First-principles data

crystal & case & functional & remark & Hf-177 isotropic HFCC [MHz] & dipolar ¹⁷⁷Hf hyperfine coupling constant T (A∥ = a$_{iso}$ + 2T) [MHz] \\
\hline
m-hafnium(IV) oxide & Nb-N pair (Nb$_{\mathrm{Hf}}$–N$_{\mathrm{i}}$), charge -1, spin 1/2, about C1 symmetry, nucleus: Hf with 7 O at 2.02 to 2.28 Å, 3.28 Å from the atom with the most spin & DD-PBE0 on HSE06 geometries & hardly checked against measurements for such a metal; this charge is never the stable one; the isotropic part lacks core polarization & 7.16 & 0.25 \\